DFT results

## La3Pt6CuAu2 (C2/m)
r2SCAN results
formation enthalpy: -0.73 eV atom⁻¹

## Ti5Cu3 (Im-3m)
TM results
remark: doubtful: it includes the strain energy of another functional's geometry
formation enthalpy: 0.05 eV atom⁻¹

## HHgOF (Pnma)
HSE06 results
formation enthalpy: -1.01 eV atom⁻¹

## YNi3Au2 (P6/mmm)
MACE-MPA-0 (machine-learned potential) results
formation enthalpy: -0.34 eV atom⁻¹

## AgRhSnS4 (Imma)
r2SCAN results
formation enthalpy: -0.57 eV atom⁻¹

## TaPt6Al (P4/mmm)
r2SCAN+SOC results
formation enthalpy: -0.74 eV atom⁻¹

## W4SiGe7 (Imm2)
vdW-DF3-opt1 results
formation enthalpy: -0.01 eV atom⁻¹

## HfRuIrAl (F-43m)
AM05 results
remark: doubtful: it includes the strain energy of another functional's geometry
formation enthalpy: -0.92 eV atom⁻¹

## Hf2Ti3MoN6 (P-3m1)
r2SCAN results
formation enthalpy: -1.61 eV atom⁻¹

## CdTa2O6 (C2/m)
r2SCAN+D3(BJ) results
formation enthalpy: -2.72 eV atom⁻¹

## Sr4PbTe3Se2 (Cm)
SOGGA11 results
formation enthalpy: -1.56 eV atom⁻¹

## Li2MgGeTe4 (I-4)
PBEsol results
formation enthalpy: -0.57 eV atom⁻¹

## P3O4Br (P4/mmm)
MACE-MPA-0 (machine-learned potential) results
formation enthalpy: -0.55 eV atom⁻¹

## ordered CdS0.6Te0.4 (C2)
PET-OMAD-S (machine-learned potential) results
formation enthalpy: -0.51 eV atom⁻¹

## Ag3NbSe2Te2 (Cmm2)
r2SCAN results
formation enthalpy: -0.41 eV atom⁻¹

## stannite copper cadmium germanium selenide (I-42m)
PET-MAD-S 1.6 (machine-learned potential) results
formation enthalpy: -0.42 eV atom⁻¹